First-principles data

vdW-DF-cx gives tetragonal TiRhAgAl (I-4m2) a calculated band gap of 0.00 eV.
r2SCAN+rVV10 gives tetragonal Nb3Co (P4/mmm) a calculated band gap of 0.00 eV.
r2SCAN+rVV10 gives monoclinic C2H8N6NiS2 (P21/c) (at 1 GPa) a calculated band gap of 1.79 eV.
PBEsol predicts that orthorhombic HfSn2SiO8 (Pmm2) has a calculated band gap of 1.81 eV.
HISS+SOC predicts that monoclinic Sc6Zr3SO2 (C2/m) (+2.25% shear strain between [001] and [010]) has a calculated band gap of 0.00 eV.
HISS predicts that orthorhombic CaMg3La2Ni4 (C222) (on the lattice of CaMg3La2Pt4) has a calculated band gap of 0.00 eV.
HSE06 gives Cd3Hg2Zn3S8 (P3m1) a calculated band gap of 1.61 eV.
PBEsol predicts that inverse spinel Mg2TiO4 (Imma) (-1.5% biaxial strain in the (001) plane) has a calculated band gap of 2.62 eV.
HSE06 gives HfTa2Ge2 (P4/mbm) a calculated band gap of 0.00 eV.
vdW-DF-cx predicts that tetragonal VRuCu2 (P4/mmm) has a calculated band gap of 0.00 eV.
LDA+SOC predicts that CaCoSb2 (P4/nmm) (at 8 GPa) has a calculated band gap of 0.00 eV.
PBEsol predicts that trigonal Ag2CeN2 (P-3m1) has a calculated band gap of 0.00 eV.
vdW-DF2 predicts that rhombohedral Sn4Ge5Si5 (R3m) has a calculated band gap of 0.00 eV.
HSE06 predicts that orthorhombic TaV2C2 (Immm) (on the lattice of ZrV2C2) has a calculated band gap of 0.00 eV.
LAK gives B2 PdAl (Pm-3m) (+1.6% biaxial strain in the (001) plane) a calculated band gap of 0.00 eV.
HSE06 gives orthorhombic PdAg (Pmmn) a calculated band gap of 0.00 eV.
PBE0-1/3 predicts that Ta4Ir5P5 (I-4) (at 6 GPa) has a calculated band gap of 2.85 eV.
r2SCAN+D3(BJ) gives triclinic C4H5BrClN3 (P-1) (+3% biaxial strain in the (001) plane) a calculated band gap of 2.72 eV.
r2SCAN+rVV10 predicts that triclinic C14H6Mn2O6 (P-1) (at 3 GPa) has a calculated band gap of 2.74 eV.
LDA predicts that monoclinic NiC2N2SeS (Cm) (spins up-up-down) has a calculated band gap of 0.28 eV.
PBEsol gives BaZrAs2 (P63/mmc) (+1% biaxial strain in the (10-10) plane, other dimensions held) a calculated band gap of 0.00 eV.
HSE06 predicts that In3Ga2N2Sb3 (C2) has a calculated band gap of 0.00 eV.
HSE06 predicts that tetragonal RuZn4Cd2 (I4/mmm) has a calculated band gap of 0.00 eV.
HSE06 predicts that orthorhombic OsTl2 (Fddd) has a calculated band gap of 0.00 eV.